Q: What does r²SCAN+rVV10 give for SrMgSnBr6 (P42nm)?
A: The mean Bader basin volume (Sr) is 19.5 Å³, the mean Bader basin volume (Mg) is 6.1 Å³, the mean Bader basin volume (Sn) is 23.8 Å³ and the mean Bader basin volume (Br) is 41.4 Å³.

Task: estimate the r²SCAN result for BaSrZnIn (F-43m).
Answer: mean Bader basin volume (Ba) 30.5 Å³, mean Bader basin volume (Sr) 23.1 Å³, mean Bader basin volume (Zn) 36.4 Å³ and mean Bader basin volume (In) 47.2 Å³

Q: What does r²SCAN+rVV10 give for AuBa3P (#11)?
A: The mean Bader basin volume (Ba) is 42.9 Å³, the mean Bader basin volume (Au) is 45.9 Å³ and the mean Bader basin volume (P) is 43.3 Å³.

Task: estimate the r²SCAN result for EuSO4Cl (#14).
Answer: mean Bader basin volume (Eu) 15.4 Å³, mean Bader basin volume (S) 3.4 Å³, mean Bader basin volume (Cl) 28.6 Å³ and mean Bader basin volume (O) 14.6 Å³

Q: What does r²SCAN give for Au4Sr (#12)?
A: The mean Bader basin volume (Sr) is 17.7 Å³ and the mean Bader basin volume (Au) is 23.4 Å³.

Task: estimate the r²SCAN+rVV10 result for Ba6Te3SCl2 (C2/m).
Answer: mean Bader basin volume (Ba) 30.0 Å³, mean Bader basin volume (Te) 52.4 Å³, mean Bader basin volume (S) 38.3 Å³ and mean Bader basin volume (Cl) 34.6 Å³

Task: estimate the r²SCAN result for RuSi2 (#64).
Answer: mean Bader basin volume (Ru) 17.4 Å³ and mean Bader basin volume (Si) 12.2 Å³

Q: What does r²SCAN give for Na2SnGe2O8H2 (#2)?
A: The mean Bader basin volume (Na) is 8.2 Å³, the mean Bader basin volume (Sn) is 9.8 Å³, the mean Bader basin volume (Ge) is 7.8 Å³, the mean Bader basin volume (O) is 16.1 Å³ and the mean Bader basin volume (H) is 2.8 Å³.